DFT results

| Compound | Symmetry | Case | Functional | E_strained − E_unstrained [meV/atom] | ⟨σ∥⟩ (tension positive) [GPa] |
|---|---|---|---|---|---|
| NaFeN | P6₃mc | (101̄0) in-plane biaxial strain of -1% | DFT-PBEsol | 1.466 | -1.829 |